Computed values

At the transition-state theory on HSE06-D3(BJ)//r²SCAN+rVV10 level, the reaction O-H* + Ru(EtCp)2 → O-Ru(EtCp)* + EtCpH (Ru(EtCp)2 = bis(ethylcyclopentadienyl)ruthenium) on Cu2O(100) with 5.6 bridging OH per nm² (a model of copper's native oxide) (1.43 nm² cell, gas at 10 Pa) (remark: r2SCAN+rVV10 missed its lab check on sticking probabilities; with estimated vibrations) shows a base-10 logarithm of the unimolecular rate constant from the adsorbed state in s⁻¹ at 250 °C of -9.9.
According to B3LYP-D4/C-PCM with no outer waters, [AgCl(H₂O)₂] in aqueous solution (distorted T-shaped, singlet) has a highest harmonic frequency of 3844 cm⁻¹.
At the RPBE//r²SCAN+rVV10 level, the ligand transfer Cl* + Al(CH3)3 → CH3* + AlCl(CH3)2, which hands CH3 to a top Hf atom (originally bonded to 4 O and 3 Cl) on chlorinated m-HfO₂(-111) with 9.2 Cl/nm² (1.31 nm² cell) (remark: not checked against measurements; includes the strain of a crowded layer) shows an E_ads of the reactant prior to reaction (more negative = stronger binding) of 0.12 eV.
At the harmonic transition-state theory on RPBE//rev-vdW-DF2 level, the reaction SiO* → O* + Si* on Si-terminated hexagonal MoSi2(10-11) shows a log10(k1/s⁻¹), forward step, T = 200 °C of 8.3, a log10(k1/s⁻¹), forward step, T = 300 °C of 9.0, a log10(k1/s⁻¹), forward step, T = 400 °C of 9.6, a base-10 logarithm of the per-site reverse rate constant in s⁻¹ at 300 °C and unit coverages of 5.3 and a log10 of the reactive sticking coefficient at 300 °C of 0.0.
According to DD-PBE0, interstitial H in a non-crystalline In-Ga-Zn mixed oxide (In:Ga:Zn = 2:1:2 by moles of metal) (161-atom sample no. 2, Fermi level at the conduction band minimum, against ½H2) (remark: a learned potential made the glass; not checked against measurements; includes a lasting rearrangement of the glass) has a ΔEf of OH adjacent to two trapped electrons at its lowest-energy site (q = -1) of -0.06 eV.
At the r²SCAN+rVV10 level, initially unpassivated GaAs(110) with chlorine adsorbed to an areal density of 8.9 atoms/nm² (1.35 nm² cell) (remark: a rebuilt layer, which a real surface needn't reach; from a provisional projection) shows an initial-state average ICOHP of the back bonds to As left unbroken, for surface Ga that gains 1 added Cl neighbors of -4.97 eV and a mean ICOHP per intact Ga–As back bond in the modified surface, surface Ga carrying 1 added Cl of -5.16 eV.
According to ωB97X-D3(BJ), the precursor complex in the gas-phase ligand metathesis of Rh(CH₂CHCH₂)₃ with AlCl₃ giving Rh(CH₂CHCH₂)₂Cl and Al(CH₂CHCH₂)Cl₂ (singlet) has a separation of the aluminum and carbon atoms between which the reaction forms a bond of 2.13 Å and a Mayer bond order of the new Al–C bond made by the reaction of 0.64.
According to harmonic transition-state theory on optB88-vdW//rev-vdW-DF2, the surface reaction Ti(NH₂)Br* + H* ⟶ Ti(NH₂)* + HBr* on the N/Ti-terminated TiN(100) slab (remark: the same calculation in rev-vdW-DF2 missed its lab check on barriers; freeing the products takes more than this barrier; a lower minimum lies just before the saddle; a reactant or product has no intact minimum) has a log10(kf/s⁻¹) at 200 °C, per site at unit coverages of -17.1, a log10(kf/s⁻¹) at 300 °C, per site at unit coverages of -11.8 and a log10(kf/s⁻¹) at 400 °C, per site at unit coverages of -8.0.